Formula	Symmetry	Theory	Result
In2Ga2P3Sb	Pm	PBEsol	density of electronic states g(E) within roughly 0.2 eV on either side of the Fermi level 0.017 states/eV per atom
BaLaFe₂O₆	Fm3̄m, No. 225	r2SCAN	density of electronic states g(E) within roughly 0.2 eV on either side of the Fermi level 0.226 states/eV per atom; spin polarization near the Fermi level -12.13 %; largest single-site spin moment (m_max) 3.424 μB